First-principles data

SrMgZnSb<sub>2</sub>O<sub>8</sub> in P3, No. 143; GGA-PBEsol (remark: doubtful: two programs disagree under PBEsol); calculated energy band gap: 1.90 eV
normal spinel MgGa<sub>2</sub>O<sub>4</sub>; DD-RSH-CAM; calculated energy band gap: 6.74 eV
HfZr<sub>5</sub>Al<sub>2</sub>N<sub>2</sub> in Amm2, No. 38; HSE06; calculated energy band gap: 0.00 eV
SrCaAu<sub>2</sub>Sn<sub>2</sub> in P-3m1, No. 164; HSE12s; calculated energy band gap: 0.00 eV
IrCo2Al, (110) film, about 7 Å thick; LDA; calculated energy band gap: 0.00 eV
TaNi<sub>2</sub>AlGe<sub>2</sub> in I4mm, No. 107; HSEsol; calculated energy band gap: 0.00 eV
ScAg3As2O8 in C2/m; r²SCAN (remark: doubtful: two programs disagree under PBEsol); calculated energy band gap: 1.33 eV
tetragonal CsAgCl<sub>2</sub>, (100) face, 9.9 Å film; MGGAC; calculated energy band gap: 3.36 eV; vs lab value: CsAgCl2 (Cmcm): optical gap 4.38 eV (powder, indirect, microcrystals grown with NaCl additive (Na/Ag = 0.5), Tauc plot)
ordered Sn<sub>0.5</sub>Ge<sub>3.5</sub>C in I-4m2, No. 119, (100) face, 3.7 Å film; HISS; calculated energy band gap: 0.00 eV
TaNbW2 in P4/mmm, (110) surface, 6.8 Å film; HSE06; calculated energy band gap: 0.00 eV
La<sub>2</sub>Y<sub>4</sub>Sn<sub>3</sub>O<sub>2</sub> in I4/mmm, No. 139, (101) face, 4.6 Å film; MS1; calculated energy band gap: 0.00 eV
Pt<sub>2</sub>CuGa in I4/mmm, No. 139; HISS+SOC; calculated energy band gap: 0.00 eV
CaNi<sub>2</sub>Ga<sub>2</sub> in I4/mmm, No. 139, (100) face, 6.1 Å film; HSE06; calculated energy band gap: 0.00 eV
Zr<sub>3</sub>TaN<sub>2</sub> in Cmcm, No. 63; HISS; calculated energy band gap: 0.00 eV
PtAg2Cu3 in Pmmm; HSE06; calculated energy band gap: 0.00 eV
YBi<sub>2</sub>Cu<sub>3</sub>O<sub>6</sub> in C2/m, No. 12; HSE06; calculated energy band gap: 2.86 eV
HfZr<sub>2</sub>C<sub>3</sub> in P-3m1, No. 164; r²SCAN; calculated energy band gap: 0.00 eV
Rb<sub>3</sub>OI in P6<sub>3</sub>/mmc, No. 194, (11-20) face, 15.4 Å film; MS-PBEl; calculated energy band gap: 0.74 eV
YAu2Ga2 in P4/nmm, (100) surface, 4.3 Å film; MS1; calculated energy band gap: 0.00 eV
Ba3Sc2O6 in I4/mmm; HSE06; calculated energy band gap: 3.45 eV
GeSiCSn in Pmm2, No. 25, (010) face, 16.9 Å film; GGA-PBEsol; calculated energy band gap: 0.00 eV
SrCa<sub>3</sub>S<sub>2</sub>Cl<sub>4</sub> in Pm, No. 6; r2SCAN+D3(BJ); calculated energy band gap: 4.09 eV
PtV<sub>2</sub>S<sub>6</sub> in C2/m, No. 12; LDA; calculated energy band gap: 0.00 eV
CoAg<sub>2</sub>Cu in R3m, No. 160, (11-20) face, 6.8 Å film; HSE06; calculated energy band gap: 0.00 eV
NaO2 in Pa-3, (110) surface, 7.7 Å film; GGA-PBEsol; calculated energy band gap: 0.53 eV
Co5NiGa6 in Cmmm; GGA-PBEsol; calculated energy band gap: 0.00 eV
Mg<sub>6</sub>MnGa<sub>2</sub>, thin film exposing the (10-10) face, about 14 Å thick (on the ordered crystal's own axes), with Al for the outermost Ga; HSE12s; calculated energy band gap: 0.00 eV
Sr<sub>4</sub>HgPb<sub>2</sub> in R-3m, No. 166; HSE12; calculated energy band gap: 0.40 eV
YSeO<sub>3</sub>F in P2<sub>1</sub>/m, No. 11; HSE06; calculated energy band gap: 5.59 eV
Sb<sub>2</sub>Te<sub>2</sub>O<sub>7</sub> in C2/m, No. 12; evGW@r2SCAN; calculated energy band gap: 4.41 eV
LaPd<sub>4</sub>Sn<sub>2</sub> in I4/mcm, No. 140, (101) face, 14.6 Å film; HSE06; calculated energy band gap: 0.00 eV
ZrAuIn in P6<sub>3</sub>mc, No. 186; GGA-PBEsol; calculated energy band gap: 0.00 eV